Simulation summary

## Hf2PdSb3 (P-4m2)
vdW-DF2 results
density of states N(E) averaged over approximately E_F ± 0.4 eV: 0.577 states/eV per atom